[MACE-MPA-0 (machine-learned potential)] ZnMg₄Se₂Te₃ (No. 119): ΔH_f = -0.95 eV atom⁻¹
[HSE06+BSE] NaSrTeI (R3m), on the lattice of NaCaTeI: binding energy of the first direct exciton = 0.551 eV, excitation energy of the lowest-lying bright excitonic state = 3.158 eV, refractive index n at 589 nm with electron-hole interaction = 2.427